Calculated properties

Compound & Symmetry & Functional & Energy of formation [eV per atom] \\
\hline
Pd2Au8Ag & C2/m & r2SCAN & -0.1 \\
Sc4BiTeSe2 & I-4m2 & PET-OMat-S (machine-learned potential) & -1.2 \\